Calculated properties

formula; space group; system; expt.; functional; calculated bandgap [eV]
TiO₂; Fm3̄m, No. 225; on the lattice of ZrO2; TiO2 (TiO2(B)): band gap 3.0 eV (n-type); PBE+U; 1.57